First-principles data

We ran r2SCAN+rVV10 on the reaction Ge-Se + HCl → Ge-Cl + H-Se of one molecule with one Ge-Se bond in amorphous GeSe$_{2}$ network (before reaction, molecule next to a 2.38 Å scissile bond chosen as representative, where the attacked germanium has 4 Se ligands and the leaving selenium binds 2 Ge at 80° to the bond) (remark: a learned potential made the glass) and found that its attacked-Ge Bader charge is 1.00 e, its Bader effective charge of the departing Se atom is -0.50 e, its Bader charge of the chlorine from the molecule is -0.36 e and its Bader charge of the transferred hydrogen is 0.30 e.